gaseous MnCp(CO)(OH2), name: aqua(carbonyl)(cyclopentadienyl)manganese by ωB97X-D3(BJ) (remark: a ground state's spin is unsure) → Hirshfeld spin population on the carbonyl ligand -0.33, Hirshfeld spin population on the aqua ligand 0.06